Computed values

compound & case & method & remark & result \\
\hline
Rh(001) on Zr-ended CaZrO3(010) (orthorhombic perovskite structure) & - & r2SCAN+rVV10 & - & spacing 2.04 Å \\
ZrOs contact to AlGaN$_2$(000$\bar{1}$) & - & r2SCAN with HSE06 band edges & this method failed its lab check & electron barrier 2.06 eV; hole barrier 2.12 eV \\
tetragonal Zr$_3$Si(110) deposited on rhombohedral LaAlO$_3$(10$\bar{1}$4) & - & r2SCAN+rVV10 & - & shortest distance across 2.08 Å; interface dipole 0.59 eV \\
In0.6875Ga0.3125As0.6875Sb0.3125/CdSe on InAs(110) & - & HSE06 + SOC & - & hole barrier from the first layer into the second 1.090 eV; calculated first layer's gap 0.182 eV; calculated second layer's gap 1.382 eV \\
rhombohedral Ba$_3$W$_2$O$_9$(11$\bar{2}$3) deposited on orthorhombic perovskite NaMgF$_3$(001) & - & r2SCAN+rVV10 & - & work of separation 0.77 J/m²; shortest distance across 2.08 Å; interface dipole -0.48 eV \\
SrZr$_x$Ti$_{1-x}$O$_3$ (x = 0.75)–Ba$_x$Pb$_{1-x}$HfO$_3$ (x = 0.5) heterointerface on a (001) SrZr$_{0.75}$Ti$_{0.25}$O$_3$ substrate & - & a dielectric-dependent hybrid + SOC & - & hole barrier from the first layer into the second -0.711 eV; calculated first layer's gap 4.709 eV; calculated second layer's gap 4.016 eV \\
C2/c Ta2O5(100) on P63/mmc Na3Sb(10-10) & - & r2SCAN+rVV10 & - & work of separation 0.70 J/m²; shortest distance across 2.18 Å; interface dipole 1.84 eV \\
TiIr contact to diamond(111) & - & r2SCAN meta-GGA & - & interface energy 2.44 J/m² \\
NiSi2 on Si(110), with segregated Ca & - & r2SCAN with HSE06 band edges & this method failed its lab check & electron barrier 0.32 eV; hole barrier 0.80 eV \\
hexagonal CdSe(10$\bar{1}$0) deposited on cubic Na$_2$Se(111) & - & r2SCAN+rVV10 with HSE06 band edges & - & valence offset (film less substrate) 0.48 eV; conduction offset (film less substrate) -1.01 eV \\
In$_x$Ga$_{1-x}$P (x = 0.625)–GaAs$_{1-x}$P$_x$ (x = 0.125) heterointerface on a (001) GaAs substrate & - & HSE06 + SOC & - & electron barrier from the first layer into the second 0.025 eV; hole barrier from the first layer into the second -0.370 eV; calculated first layer's gap 1.745 eV; calculated second layer's gap 1.401 eV \\
face-centered cubic Pt(100) deposited on SnSe(010) (Cmcm) & - & r2SCAN+rVV10 & this method failed a lab check: work of separation & work of separation 2.03 J/m² \\
Ga_Si substitutional impurity at the NiSi(100)∥Si(111) interface & 1.3 x 10^14 cm^-2 & r2SCAN meta-GGA & the contact is strongly strained; an idealized interface; this method failed its lab check & energy relative to the main interface site (in place of Si, in the interior of Si) 0.95 eV; energy relative to the main interface site (in place of Si, in the sixth atomic layer of Si) 0.73 eV; energy relative to the main interface site (in place of Si, in the third atomic layer of Si) 0.38 eV; energy relative to the main interface site (in place of Si, in the second atomic layer of Si) 0.00 eV; energy relative to the main interface site (in place of Si, in the first atomic layer of Si) 0.15 eV; energy relative to the main interface site (in place of Si, in the second atomic layer of NiSi) 0.02 eV \\
C2/c Y2SiO5(11-1) on C2/c Al2Ge2O7(100) & - & r2SCAN+rVV10 & - & work of separation 1.35 J/m²; shortest distance across 1.73 Å; interface dipole -1.84 eV \\
Hf$_3$Os gate on Al$_2$O$_3$ & - & r2SCAN with HSE06 band edges & a learned potential made the glass; doubtful & hole barrier 4.867 eV \\
Ru$_2$Si contact to Si(111), with interfacial In & - & r2SCAN meta-GGA & - & interface energy 0.29 J/m² \\
orthorhombic ZrGe$_2$(010)/tetragonal Ba$_2$SnO$_4$(001) Schottky contact & - & r2SCAN+rVV10 with HSE06 band edges & this method failed a lab check: a barrier's change between two metals on one substrate & electron barrier 0.97 eV; hole barrier 3.45 eV \\
Al$_{0.25}$Ga$_{0.75}$N/GaN(0001) heterostructure with an interfacial N atom replaced by O & 2.85 x 10^14 cm^-2 & r2SCAN meta-GGA & - & segregation energy (from the interior of GaN) 0.03 eV; segregation energy (from the interior of Al0.25Ga0.75N) 0.01 eV; partition energy (inside Al0.25Ga0.75N less inside GaN) 0.01 eV \\
Pbam Pb3O4(110) on P-3m1 Pd3P2S8(0001) & - & r2SCAN+rVV10 & - & work of separation 0.15 J/m²; shortest distance across 2.84 Å; interface dipole -0.18 eV \\
cubic LaTe(100)/tetragonal SrO$_2$(001) Schottky contact & - & r2SCAN+rVV10 with HSE06 band edges & this method failed a lab check: a barrier's change between two metals on one substrate & electron barrier 1.83 eV; hole barrier 2.87 eV \\
orthorhombic InGaN$_2$(010) [wurtzite (10-10)] deposited on monoclinic Nb$_2$O$_5$(100) & - & r2SCAN+rVV10 & - & work of separation 1.37 J/m²; shortest distance across 2.08 Å; interface dipole -1.18 eV \\
tetragonal LuPO$_4$(100) deposited on tetragonal MgF$_2$(110) & - & r2SCAN+rVV10 with HSE06 band edges & - & valence offset (film less substrate) 1.47 eV; conduction offset (film less substrate) 0.13 eV \\
Lu$_5$Si$_3$ contact to Si(100), with interfacial La & - & r2SCAN with HSE06 band edges & this method failed its lab check & electron barrier 0.26 eV; hole barrier 0.86 eV \\
orthorhombic TiGe$_2$(111) deposited on orthorhombic GeSe(100) & - & r2SCAN+rVV10 & this method failed a lab check: work of separation & work of separation 0.50 J/m² \\
trigonal TiTe$_2$(0001) deposited on monoclinic Hf$_2$Te(100) & - & r2SCAN+rVV10 & - & work of separation 0.98 J/m²; shortest distance across 2.95 Å; contact potential 0.92 eV \\
hexagonal LaCu$_2$(10$\bar{1}$1)/cubic ZnSe(110) Schottky contact & - & r2SCAN+rVV10 with HSE06 band edges & this method failed a lab check: a barrier's change between two metals on one substrate & electron barrier 0.76 eV; hole barrier 1.58 eV \\
Pd$_5$In$_3$ contact to BP(001) & - & r2SCAN meta-GGA & - & interface energy 1.07 J/m² \\
TiZn$_3$ contact to 4H-SiC(0001) & - & r2SCAN meta-GGA & - & interface energy 1.39 J/m² \\
hexagonal Ti(10$\bar{1}$0) deposited on orthorhombic BaPdS$_2$(010) & - & r2SCAN+rVV10 & this method failed a lab check: work of separation & work of separation 3.06 J/m² \\
crystalline Ti$_3$MoN$_4$ gate on ZrO$_2$ & - & r2SCAN meta-GGA & a learned potential made the glass & work function of the parted electrode 2.911 eV; unrelaxed work of separation 2.086 J/m² \\
tetragonal CuInSe$_2$(110) deposited on tetragonal AlInAs$_2$(100) [zincblende (110)] & - & HSE06 hybrid DFT & not checked against measurements & valence offset (film less substrate) -0.14 eV; conduction offset (film less substrate) -0.81 eV \\
hexagonal Zr$_3$Al$_3$C$_5$(0001) deposited on cubic KMgF$_3$(100) & - & r2SCAN+rVV10 & this method failed a lab check: work of separation & work of separation 0.80 J/m² \\